{"formula": "monoclinic hafnium dioxide", "case": "lutetium incorporated on the hafnium sublattice complexed with copper in an interstitial position, q = +1, S = 1/2, approximately C1 symmetry", "xc": "PBEsol on HSE06 geometries", "total spin-up minus spin-down population of the Cu atoms [electrons]": 0.51, "total spin-up minus spin-down population of the Hf atoms [electrons]": 0.00, "total spin-up minus spin-down population of the Lu atoms [electrons]": 0.00, "total spin-up minus spin-down population of the O atoms [electrons]": 0.49}